First-principles data

| formula | space group | case | method | remark | result |
|---|---|---|---|---|---|
| Ta<sub>2</sub>Mn<sub>3</sub>Ge | R-3m | neutral V<sub>Mn</sub>, calculated in a cell of 24 atoms | r2SCAN+rVV10 | - | density of states within about 0.4 eV of the Fermi energy 0.772 states/eV per atom; spin polarization near the Fermi level 4.19 %; net spin magnetic moment per cell 16.87 Bohr magnetons; largest local magnetic moment (spin contribution) 2.398 Bohr magnetons |
| V2Te3 | C2/m | sheet, 1 layer | BEEF-vdW | doubtful: it includes the strain energy of another functional's geometry | enthalpy of formation -0.24 eV/atom |